Calculations on SrIn2O4 in Pnma with r2SCAN (on a learned potential's structures, which DFT didn't relax again where its forces were small, with any size correction from that potential's own relaxations) yield a migration energy Em for 3D diffusion of H_i of 1.056 eV. Calculations on Al35SnAs36 in P-3m1 with r2SCAN yield a total magnetic moment per atom of 0.0 Bohr magnetons per atom.